germanium diffusion along the (10-11)[1-210] symmetric tilt grain boundary in hexagonal close-packed ruthenium
functional: DFT-PBEsol
remark: the same calculation in r2SCAN missed its lab check
E_seg relative to the most stable bulk Ru site (negative = bound): -0.72 eV